r2SCAN on r2SCAN+rVV10 geometries predicts that a freestanding (110)-oriented rutile SnO₂ (P42/mnm) film 6 cation layers thick (2×1 cell, bare, doped with 1 Ge for Sn per 43 Å² cell, dopants in the middle layers) (remark: not checked against measurements) has a solution energy (taking up rutile GeO2 and giving off rutile SnO2) of 0.529 eV per Ge and a magnitude of the dopant-induced change in the vacuum potential step across the slab of 0.08 eV.